Calculated properties

ThCu2Si2 in I4/mmm, electrons by r2SCAN+SOC (remark: The undoped crystal's own electrons and holes change the coefficient by 10 μV/K or more up to 10²¹ per cm³ at 300 K, up to 10²¹ at 600 K and up to 10²¹ at 900 K, and the second set's often at heavier doping and lower temperature too. Those values, of which some even have their sign reversed, hang on the overlap, and on giving electrons and holes the same relaxation time. r2SCAN can close a real gap) → S at carrier concentration 1e+18 cm⁻³ and T = 300 K 3 μV/K, S at carrier concentration 1e+19 cm⁻³ and T = 300 K 3 μV/K, S at carrier concentration 1e+20 cm⁻³ and T = 300 K 3 μV/K, S at carrier concentration 1e+21 cm⁻³ and T = 300 K -2 μV/K